Calculated properties

a free-standing (001) film of 2 cation layers cut from polar orthorhombic (Pca21) HfO2, polar axis c, with 2 H2O taken up on each face and 1 × (H⁺ taken off on the positive face and H⁺ added on the negative face) per 26 Å² cell | r²SCAN+rVV10 (remark: not checked against measurements) | mean cation–O bond length for 2-coordinate O on the positively polarized surface 2.01 Å | mean net Bader charge of O coordinated to 2 metal atoms at the positive polar face -1.29 e | avg. OH–cation bond length (CN 2, positive polar face) 2.16 Å | average Bader charge qB of OH bridging 2 cations on the positively polarised face -0.68 e
gas-phase reaction SiH2Cl2 → SiH2Cl + Cl | r²SCAN-D4//PBE0-D3(BJ) | BDE at 298 K 450.1 kJ/mol
gas-phase dissociative ionization e⁻ + ZrEtCl2 → ZrCl2⁺ + C2H5 + 2 e⁻ | ωB97M-V//ωB97X-D3(BJ) (remark: not checked against measurements) | minimum energy thermochemically required for the reaction at 0 K 10.20 eV
aqueous conversion of [Co(C2O4)(OH)(H2O)3]⁻ (octahedral, quartet, ligand bound by 2 carboxyl O) to [Co(C2O4)(OH)(H2O)]⁻ (tetrahedral, quartet, ligand bound by 2 carboxyl O), balanced by liquid water; ligand, in any protonation state: oxalate | LC-ωPBE-D3(BJ)/SMD//B3LYP-D4 with no outer waters (remark: not checked against measurements) | standard free energy change ΔG° at 25 °C -3.1 kJ/mol
gas-phase reaction GeCl3(NHEt) → GeCl3 + NHEt | ωB97M-V//PBE0-D3(BJ) (remark: not checked against measurements) | BDE at 298 K 322.1 kJ/mol | reaction free energy at 298 K and 1 bar 269 kJ/mol | reaction free energy at 500 K and 1 bar 230 kJ/mol | reaction free energy at 700 K and 1 bar 192 kJ/mol
diffusion of the pair of substitutional S and a vacancy on Ni sites along the Σ3 (111)[1-10] symmetric tilt grain boundary in CsCl-type NiAl | r²SCAN (remark: not checked against measurements) | segregation energy relative to the same defect in bulk NiAl (negative = favourable) -1.78 eV
Ti(NH)I2* → TiNI2* + H* on N/Ti-terminated TiN(100) | r²SCAN+rVV10//rev-vdW-DF2 (remark: the same calculation in rev-vdW-DF2 missed its lab check) | activation energy from the adsorbed reactant 1.25 eV
otherwise clean silicon (001)-(2×1) surface whose top atomic layer is germanium, reaction SiH2CH3* → SiH2* + CH3* (decomposition of an adsorbed fragment; the group's CH3 moves to a surface Ge atom that is two bonds from its site, and its Si atom bonds to a surface Ge atom that is two bonds from its site) at the two atoms of one dimer (Ge-SiH2CH3 and Ge-H), slab model with a 2.36 nm² lateral cell | RPBE//r²SCAN+rVV10 (remark: not checked against measurements; a state with two lone dangling bonds may have a lower, spin-polarized form) | reaction energy, E(products) − E(reactants) 0.57 eV